{"formula": "2H Cu3Al martensite", "xc": "r²SCAN", "majority-minus-minority spin polarisation of the current [%]": 0.00, "lowest Drude plasma frequency in any crystal direction [eV]": 7.36, "largest plasma energy ħω_p along any direction [eV]": 8.94, "ρλ product [10⁻¹⁶ Ω m²]": 7.9, "minimum ρλ over the transport axes [10⁻¹⁶ Ω m²]": 6.8, "worst-axis ρλ product [10⁻¹⁶ Ω m²]": 9.2}